Computed values

With one-shot HSE06 on r2SCAN+rVV10 orbitals and geometries, we obtain for a free-standing (011) film of 8 cation layers cut from polar orthorhombic (Pca21) Hf0.5Zr0.5O2 (polar axis c, Hf and Zr in alternate planes, with 1 HCl taken up on each face per 37 Å² cell) (remark: this method missed its lab check; it may have no barrier to the lower form; sensitive to the arrangement of H; only metastable; the k-mesh can miss a band edge) a bulk-referenced IP on the positive side of the polarization of 7.42 eV and an ionisation energy from the bulk band edge (polarisation's negative face) of 10.03 eV. Calculations on a slab model of the orthorhombic Pca21 ZrO2 (110) surface (free-standing, 8 cation layers) (polar axis c, at +3% biaxial strain, bare) with r2SCAN+rVV10 (remark: the same calculation in HSE06 missed its lab check; the k-mesh can miss a band edge) yield an IP (bulk VBM, average of both sides) of 6.13 eV. With r2SCAN+rVV10, we obtain for a free-standing (111) film of 5 cation layers cut from monoclinic (P21/c) HfO2 (with 1 × (O added as a peroxide) on each face per 49 Å² cell) (remark: the same calculation in HSE06 missed its lab check; the k-mesh can miss a band edge) an IP (bulk VBM, average of both sides) of 7.59 eV.